Calculated properties

SnZr₂(100) surface [P4/nmm, #129], 8.1 Å film by r2SCAN meta-GGA => average nearest-neighbor distance ⟨dNN⟩ 2.947 Å, separation of the film's two opposite outermost atomic planes 6.466 Å, smallest interatomic separation 2.877 Å
Al₃Ni₂La [P6/mmm, #191], neutral Al-on-Ni antisite defect, 54-atom cell, from the pure elements by DFT-LDA (remark: doubtful: it includes the strain energy of another functional's geometry) => formation energy E_f 0.25 eV
BaAuBiSe3 [P21/m], (010) surface, 6.4 Å film by SCAN+rVV10 (remark: doubtful: the cells may differ in a second way, such as a distortion that only some of them made, so their differences needn't come from the stated change) => IP 4.47 eV
AlRh₂Mg₂(100) surface [P4/mbm, #127], 9.4 Å film by HSE06 hybrid DFT => work function 3.49 eV
ZnCo₂Sc₂(100) surface [Immm, #71], 9.8 Å film by GGA-PBEsol => N(E) within ~0.2 eV of EF 0.742 states/eV per atom
AgZn2GaO4 [I-42m], (100) surface, 9.6 Å film by HSE06 hybrid DFT => IP 7.64 eV
AlTi₂ [P6₃/mmc, #194] by DFT-LDA (remark: doubtful: it includes the strain energy of another functional's geometry) => ΔEf -0.30 eV/atom
BaCaCuAl [R3m], neutral Cu vacancy, 28-atom cell, from the pure elements by TM (remark: doubtful: it includes the strain energy of another functional's geometry) => formation energy E_f 0.85 eV
Sn₄Pb₂S₃Se₃ [P2/m, #10], Ga at the Sn position (site 1 of 2), 1 in 8 by rev-vdW-DF2 (remark: doubtful: it includes the strain energy of another functional's geometry) => energy of substitution 0.46 eV
Rb₄SeTe(112̄0) surface [R3̄m, #166], 8.7 Å film by HSE06 hybrid DFT => calculated Eg (direct) 2.161 eV
AlB₂PAs₂ [Imm2, #44] by GW (G₀W₀@PBEsol) => calculated E_gap 1.17 eV
NiSb₂(001) surface [Pa3̄, #205], 9.3 Å film by HSE12s => calculated E_gap 0.00 eV
Al₂GdSi₂(112̄0) surface [P3̄m1, #164], 4.2 Å film by SevenNet-l3i5 (machine-learned potential) => surface formation energy 1.05 J m-2
Hg₂Zn₂MgSe₂Te₃ [P1, #1] by GGA-PBEsol => mean atomic volume 29.1 Å3/atom
Al₁₃Mg₃ [Amm2, #38], neutral Al-on-Mg antisite defect (next to 11 Al and 1 Mg), 32-atom cell, Mg-rich by PET-OMat-S (machine-learned potential) => formation energy E_f -0.04 eV
PtRuTa₂(100) surface [I4/mmm, #139], 4.0 Å film by GGA-PBEsol => work function 4.37 eV
Zn₃Mg₅O₈ [F222, #22], neutral interstitial F, 32-atom cell by HISS => calculated max. energy gap near EF 4.230 eV, calculated electronic gap between occupied and empty levels 4.230 eV, total spin moment ms of the cell 1 Bohr magnetons, maximum local spin moment 0.742 Bohr magnetons
Zr2PdSi2 [Immm] by r2SCAN meta-GGA => ΔEf -0.98 eV/atom
galena (PbS) by HSE06 hybrid DFT => calculated E_gap 0.94 eV; vs observed: band gap = 0.41 eV (direct)
Ga₂Mg [P6₃/mmc, #194] by HISS => N(E) within ~0.2 eV of EF 0.198 states/eV per atom
Y₂CBr₂ [R3̄m, #166], 2D sheet, 3 layers by HSE06+D3 => IP 6.20 eV
Bi₆Se₄S₂Te₃ [Cm, #8] by HSE06+D3 => mean atomic volume 30.4 Å3/atom
Co₁₂TiTa₃ [Immm, #71] by EAM (force field) => compression modulus 202 GPa
Ga₄Mn₂Sc [I4/mmm, #139] by r2SCAN meta-GGA => ΔEf -0.38 eV/atom